Compound; Case; Theory; Remark; Result
dissociation of adsorbed AlH(CH3)Cl into AlH(CH3)* and Cl* on Al-terminated RuAl(100); -; optB88-vdW//rev-vdW-DF2; this method puts whole depositions too far uphill; reaction energy (each species adsorbed separately) 0.55 eV
gaseous SiCl(SH)⁺; doublet, cation of: chloro(sulfanyl)silicon; ωB97X-D3(BJ); -; "Si-Cl distance 1.963 Å; Si-S distance 2.047 Å; Cl-Si-S angle 118 degrees"
(21-30)-oriented 180° domain wall in ZnO with the wurtzite structure; IDB* wall with one kink per 2.5 unit cells, moving by kink propagation, +4% biaxial strain in the basal plane; HSE06 on r2SCAN+rVV10 geometries; "not checked against measurements; small changes of the gap are unreliable"; "calculated band gap (of a single domain, on the supercell's k-mesh) 2.50 eV; calculated band gap (with the walls, on the supercell's k-mesh) 2.50 eV; valence band edge relative to a single domain's 0.01 eV; conduction band edge relative to a single domain's 0.01 eV"
gas-phase reaction AsH2(SiH3) → AsH2 + SiH3; -; a collision-limit estimate on ωB97M(2)//PBE0-D3(BJ); not checked against measurements; "log10 of an upper bound on the high-pressure rate constant in s⁻¹ (200 °C) -12.9; log10 of an upper bound on the high-pressure rate constant in s⁻¹ (300 °C) -7.6; log10 of an upper bound on the high-pressure rate constant in s⁻¹ (400 °C) -3.9"